Simulation summary

Within r2SCAN, AgLiIn₂Te₄ in P1 (remark: doubtful: it includes the strain energy of another functional's geometry) is found to have an energy relative to the I-4 order of 36.21 meV/atom.

HfPdFeGa in F-43m was studied in HSE06 (remark: not the ground state; without LO-TO splitting), where its highest zone-center phonon frequency equals 175 cm⁻¹.

Mg2LuSbO6 in R3 was studied in r2SCAN, where its elastic constant C13 equals 96.56 GPa, its elastic constant C33 equals 262.3 GPa, its elastic constant C44 equals 96.96 GPa, its Poisson's ratio (Hill average) equals 0.263, its longitudinal speed of sound in a polycrystal equals 6.685 km/s and its transverse speed of sound in a polycrystal equals 3.793 km/s.

Within PET-OMAD-S (machine-learned potential), K2Mg2SbBi in P4mm is found to have a shear modulus (Hill average) of 13.31 GPa, a Young's modulus (Hill average) of 32.88 GPa, an elastic constant C11 of 45.30 GPa, an elastic constant C12 of 8.82 GPa, an elastic constant C13 of 11.62 GPa and an elastic constant C33 of 33.06 GPa.

GaIn3N2Sb2 in Pm was studied in rSCAN (remark: doubtful: it includes the strain energy of another functional's geometry), where its formation energy equals 0.0 eV per atom.

Mo₄Mn₅CrFe₂ in C2/m was studied in r2SCAN, where its lattice constant a equals 8.016 Å, its lattice constant b equals 4.651 Å, its lattice constant c equals 8.265 Å, its density equals 9.389 g/cm³, its mean distance to the nearest neighbour equals 2.453 Å and its β of the conventional cell equals 109.3 °.

Within WC, CuIn₂Bi in R3m is found to have a calculated band gap of 0.0 eV.

C₁₀H₁₄O₄Pt in P-1 (1.5 GPa) was studied in TASK, where its calculated smallest direct gap equals 2.974 eV.

ScTi₂N₃ in P-3m1 was studied in r2SCAN+SOC, where its density of states within about 0.2 eV of the Fermi level equals 0.320 states/eV per atom.

C₆H₁₄O₅ in C2 (3 GPa) was studied in LDA, where its hole mass (harmonic mean over directions) equals 2.077 m_e.

Pb₃Hf₂S₇ in I4/mmm was studied in LAK (remark: doubtful: the result may have an error that comes from the set-up or the analysis), where its mean electron effective mass equals 0.32 electron masses.

Co₅AgAl₆ in Cmmm was studied in r2SCAN, where its reflectance at 589 nm equals 41.98 %, its refractive index at 589 nm equals 2.600, its extinction coefficient at 589 nm equals 2.228, its refractive index at 193 nm equals 2.049 and its extinction coefficient at 193 nm equals 2.508.

Cd2Pb4Se3S3 in P1 was studied in r2SCAN (remark: doubtful), where its hole mass (harmonic mean over directions) equals 0.346 m_e.

Ba₃Cu₆SiGe₂ in C2/m was studied in PBEsol, where its density of states within about 0.4 eV of the Fermi level equals 0.438 states/eV per atom.

Within r2SCAN, BaAuZn₂Ga in I4mm is found to have a formation energy of -0.5 eV per atom.

Within r2SCAN, FePt₃Pd₁₂ in P4/mmm (5 GPa) is found to have a net magnetic moment of 0.5 μB per atom.

Fr₂ZnCdAs₂ in P-6m2 (+1.5% equibiaxial strain in (0001)) was studied in HSE06, where its volume equals 35 Å³ per atom.

Within PET-OMat-S (machine-learned potential), K4Pb4As2SbP in Cm is found to have a formation energy of -0.3 eV per atom.

Within r2SCAN+SOC, Pt₅InGe in P4/mmm (-1.5% equibiaxial strain in (001)) is found to have a density of states within about 0.2 eV of the Fermi level of 0.400 states/eV per atom.

Within r2SCAN-L, BaFeRhO6 in P312 (at 3 GPa) (remark: doubtful) is found to have a volume of 14 Å³ per atom.

Within r2SCAN, ScPt6Ag in P4/mmm is found to have a formation energy of -0.6 eV per atom.

Within MACE-MPA-0 (machine-learned potential), PtPd₂Al in Fmmm is found to have a shear modulus (Hill average) of 51.89 GPa, a Young's modulus (Hill average) of 140.9 GPa, a Poisson's ratio (Hill average) of 0.358, a longitudinal speed of sound in a polycrystal of 4.431 km/s, a transverse speed of sound in a polycrystal of 2.085 km/s and an elastic Debye temperature of 282.5 K.

Within vdW-DF3-opt1, TiSnPtSe6 in P3m1 (-1% uniaxial strain along [1-100]) is found to have a density of states within about 0.2 eV of the Fermi level of 0.203 states/eV per atom.

Cu₂ZnTiS₂Se₂ in Aem2 was studied in HSE06 (remark: doubtful: it includes the strain energy of another functional's geometry), where its formation energy equals -0.7 eV per atom.